Simulation summary

* GdCl2 (P6_3/mmc, No. 194): HSE06 calculated min. direct gap 1.72 eV